Computed values

r²SCAN gives ZrNi2ZnAl4 (space group I4/mmm) a net magnetization of 0.00 μ_B/atom. r²SCAN predicts that BaPdGe2 (space group Cmcm) has a net magnetization of 0.00 μ_B/atom. r²SCAN predicts that Pu4Ru7Ge6 (space group Im-3m) has a net magnetization of 1.00 μ_B/atom. r²SCAN gives CaCuSF (space group P4/nmm) a net magnetization of 0.00 μ_B/atom.